Calculated properties

Calculations on Mo2WSe6 [Cm] (at 1 GPa) with M06-SX yield a theoretical smallest direct gap of 1.803 eV.
Calculations on tetragonal Sr$_2$AlBiO$_6$ [I4/m] with r2SCAN0 yield a theoretical smallest direct gap of 3.559 eV.